DFT results

1. CoNi₄Pt₇ in P1̄: DFT (r2SCAN) μ_0M_s 0.58 T, spin polarisation P(EF) -60 %
2. Cs₂LiMnBr₆ in P3̄m1: r2SCAN+U+rVV10 ωp 0.94 eV, Fermi-surface rms average of vF 2.08 ×10⁵ m/s, λ × ρ0 118 ×10⁻¹⁶ Ω m², minimum plasma energy ħω_p 0.13 eV, largest intraband plasma frequency 1.15 eV, product of resistivity and electron mean free path along the most favourable axis 79.1 ×10⁻¹⁶ Ω m²